Relaxed structures from a DFT study of W substituting for Ni at the Σ11 (113)[1-10] symmetric tilt grain boundary in fluorite NiSi2

They can include metastable forms and reference structures, such as a clean host or a free molecule. Learned potentials proposed many of the starting structures, and made any amorphous part.

A slab (Ni41Si84W), relaxed in r2SCAN with the first 21 atoms held:
126
Lattice="5.7128 -6.3158 0 5.7128 6.3158 0 0 0 35.05" pbc="T T F"
Ni 3.911 -2.376 16.39
Ni 7.72 -2.376 16.39
Ni 5.816 3.94 16.39
Si 3.719 -0.104 16.989
Si 7.528 -0.104 16.989
Si 5.624 6.212 16.989
Si 3.239 -3.394 18.323
Si 7.047 -3.394 18.323
Si 5.179 -1.893 18.329
Si 8.988 -1.893 18.329
Ni 1.791 0.472 18.328
Ni 5.599 0.472 18.328
Ni 9.408 0.472 18.328
Si 5.143 2.922 18.323
Si 7.084 4.423 18.329
Si 3.718 -0.099 19.673
Si 7.527 -0.099 19.673
Si 5.623 6.217 19.673
Ni 3.9 -2.373 20.252
Ni 7.709 -2.373 20.252
Ni 5.804 3.943 20.252
Si 5.75 -2.82 6.497
Si 3.846 3.496 6.497
Si 7.655 3.496 6.497
Ni 1.942 -0.487 6.909
Ni 5.751 -0.487 6.909
Ni 9.559 -0.487 6.909
Si 1.937 1.87 7.084
Si 5.745 1.87 7.084
Si 9.553 1.87 7.084
Si 5.751 -6.234 7.939
Si 3.847 0.082 7.939
Si 7.656 0.082 7.939
Ni 5.746 -3.962 8.576
Ni 3.842 2.353 8.576
Ni 7.651 2.354 8.576
Si 1.94 -1.664 8.811
Si 5.748 -1.664 8.811
Si 9.557 -1.664 8.811
Si 3.842 -3.409 9.695
Si 7.651 -3.409 9.695
Si 5.746 2.906 9.695
Ni 3.845 -1.094 10.038
Ni 7.653 -1.094 10.038
Ni 5.749 5.222 10.038
Si 5.742 -5.147 10.489
Si 3.838 1.169 10.49
Si 7.646 1.169 10.49
Si 1.941 -0.555 11.232
Si 5.749 -0.555 11.232
Si 9.558 -0.554 11.232
Ni 1.931 1.72 11.746
Ni 5.74 1.72 11.747
Ni 9.548 1.721 11.746
Si 3.85 -2.289 12.032
Si 7.659 -2.29 12.031
Si 5.754 4.027 12.031
Si 5.74 -4.034 12.957
Si 3.836 2.282 12.956
Si 7.644 2.281 12.957
Ni 1.946 -1.728 13.213
Ni 5.754 -1.728 13.213
Ni 9.563 -1.727 13.212
Si 1.933 0.53 13.734
Si 5.742 0.53 13.734
Si 9.55 0.531 13.734
Si 3.846 -1.198 14.478
Si 7.655 -1.199 14.478
Si 5.751 5.117 14.478
Ni 5.735 -5.241 14.96
Ni 3.831 1.075 14.959
Ni 7.639 1.074 14.961
Si 5.787 -2.894 15.271
Si 3.883 3.422 15.271
Si 7.691 3.422 15.271
Si 1.906 1.607 16.232
Si 5.713 1.607 16.233
Si 9.523 1.608 16.232
Si 1.889 1.61 20.422
Si 5.714 1.613 20.424
Si 9.515 1.616 20.429
Si 5.772 -2.894 21.369
Si 3.87 3.438 21.409
Si 7.684 3.42 21.37
Ni 5.727 -5.238 21.716
Ni 3.821 1.094 21.677
Ni 7.633 1.077 21.717
Si 3.835 -1.17 22.132
Si 7.66 -1.201 22.176
Si 5.728 5.116 22.177
Si 9.543 0.529 22.949
Si 1.938 0.569 22.963
Si 5.72 0.568 22.959
Ni 1.967 -1.698 23.376
Ni 5.711 -1.697 23.373
Ni 9.553 -1.738 23.488
Si 5.733 -4.002 23.708
Si 3.83 2.234 23.686
Si 7.638 2.313 23.71
Si 3.839 -2.266 24.595
Si 7.529 -2.233 24.588
Si 5.862 4.08 24.589
Ni 1.897 1.776 24.935
Ni 5.763 1.768 24.935
Ni 9.544 1.787 24.908
Si 1.966 -0.515 25.39
Si 5.713 -0.519 25.39
Si 9.551 -0.406 25.398
W 3.84 3.42 26.08
Si 5.729 -5.084 26.224
Si 7.651 1.232 26.222
Ni 3.839 -1.163 26.517
Ni 7.601 -1.027 26.529
Ni 5.79 5.291 26.527
Si 3.84 1.054 26.579
Si 3.838 -3.427 27.07
Si 7.488 -3.393 27.208
Si 5.898 2.933 27.221
Si 1.956 -1.621 28.006
Si 5.717 -1.627 28.003
Si 9.552 -1.214 27.987
Ni 5.69 -3.966 28.183
Ni 7.699 2.352 28.181
Si 0.11 0.112 28.615
Si 7.57 0.115 28.611
Si 3.841 -0.154 28.727

A slab (Ni41Si84W), relaxed in r2SCAN with the first 21 atoms held:
126
Lattice="5.7128 -6.3158 0 5.7128 6.3158 0 0 0 35.05" pbc="T T F"
Ni 3.911 -2.376 16.39
Ni 7.72 -2.376 16.39
Ni 5.816 3.94 16.39
Si 3.719 -0.104 16.989
Si 7.528 -0.104 16.989
Si 5.624 6.212 16.989
Si 3.239 -3.394 18.323
Si 7.047 -3.394 18.323
Si 5.179 -1.893 18.329
Si 8.988 -1.893 18.329
Ni 1.791 0.472 18.328
Ni 5.599 0.472 18.328
Ni 9.408 0.472 18.328
Si 5.143 2.922 18.323
Si 7.084 4.423 18.329
Si 3.718 -0.099 19.673
Si 7.527 -0.099 19.673
Si 5.623 6.217 19.673
Ni 3.9 -2.373 20.252
Ni 7.709 -2.373 20.252
Ni 5.804 3.943 20.252
Si 5.781 -2.786 6.504
Si 3.855 3.395 6.54
Si 7.627 3.534 6.505
W 9.565 -0.489 6.59
Ni 1.893 -0.483 6.909
Ni 5.803 -0.487 6.911
Si 9.561 2.029 6.982
Si 1.902 1.837 7.095
Si 5.782 1.83 7.1
Si 3.848 0.037 7.922
Si 5.717 -6.23 7.994
Si 7.695 0.081 7.991
Ni 5.754 -3.939 8.576
Ni 3.843 2.318 8.569
Ni 7.646 2.377 8.57
Si 1.934 -1.644 8.816
Si 5.761 -1.646 8.818
Si 9.561 -1.635 8.751
Si 3.843 -3.409 9.693
Si 7.669 -3.405 9.683
Si 5.732 2.91 9.684
Ni 3.848 -1.103 10.038
Ni 7.657 -1.102 10.057
Ni 5.753 5.213 10.058
Si 5.732 -5.147 10.483
Si 3.838 1.156 10.49
Si 7.659 1.17 10.481
Si 1.945 -0.558 11.24
Si 5.751 -0.559 11.239
Si 9.56 -0.559 11.228
Ni 1.928 1.719 11.735
Ni 5.745 1.717 11.734
Ni 9.549 1.717 11.749
Si 3.852 -2.294 12.031
Si 7.66 -2.294 12.037
Si 5.755 4.02 12.037
Si 3.837 2.281 12.947
Si 5.741 -4.034 12.956
Si 7.644 2.28 12.956
Ni 1.949 -1.732 13.218
Ni 5.753 -1.731 13.218
Ni 9.564 -1.732 13.215
Si 1.932 0.527 13.728
Si 5.743 0.528 13.727
Si 9.55 0.526 13.732
Si 3.847 -1.199 14.48
Si 7.656 -1.2 14.479
Si 5.751 5.115 14.479
Ni 5.736 -5.242 14.957
Ni 3.832 1.076 14.95
Ni 7.639 1.074 14.958
Si 5.787 -2.896 15.272
Si 3.883 3.42 15.272
Si 7.692 3.42 15.272
Si 1.907 1.608 16.23
Si 5.713 1.607 16.23
Si 9.523 1.608 16.229
Si 1.896 1.614 20.426
Si 5.704 1.614 20.426
Si 9.513 1.614 20.426
Si 5.775 -2.888 21.382
Si 3.871 3.427 21.382
Si 7.679 3.428 21.382
Ni 5.724 -5.226 21.699
Ni 3.819 1.089 21.7
Ni 7.628 1.09 21.699
Si 3.832 -1.188 22.164
Si 7.641 -1.188 22.164
Si 5.736 5.128 22.164
Si 1.921 0.549 22.94
Si 5.73 0.549 22.939
Si 9.539 0.549 22.939
Ni 1.93 -1.715 23.413
Ni 5.739 -1.715 23.413
Ni 9.547 -1.715 23.413
Si 5.727 -4.015 23.711
Si 3.823 2.301 23.711
Si 7.631 2.301 23.711
Si 3.834 -2.264 24.616
Si 7.643 -2.265 24.616
Si 5.739 4.051 24.616
Ni 1.918 1.76 24.918
Ni 5.727 1.76 24.917
Ni 9.535 1.76 24.917
Si 1.93 -0.529 25.398
Si 5.739 -0.529 25.398
Si 9.547 -0.528 25.398
Si 5.728 -5.103 26.185
Si 3.824 1.212 26.184
Si 7.633 1.213 26.184
Ni 3.834 -1.062 26.527
Ni 7.643 -1.062 26.528
Ni 5.739 5.254 26.527
Si 3.832 -3.352 27.044
Si 7.641 -3.352 27.045
Si 5.737 2.963 27.044
Si 1.925 -1.544 27.978
Si 5.734 -1.544 27.978
Si 9.542 -1.544 27.978
Ni 5.735 -3.907 28.075
Ni 3.832 2.409 28.074
Ni 7.64 2.409 28.075
Si 5.739 -6.202 28.562
Si 3.835 0.113 28.562
Si 7.644 0.114 28.562
